formula & space group & functional & modulus of elasticity in shear [GPa] & elastic modulus [GPa] \\
\hline
In4Y5 & Pnma & r²SCAN & 30 & 76 \\